Computed values

a (0001)-oriented 4H-Ge surface (20.0-Å-thick slab passivated with hydrogen) was studied in optB88-vdW (remark: doubtful: it includes the strain energy of another functional's geometry), where its surface energy referenced to the bulk and molecular H2 equals 0.412 J m-2.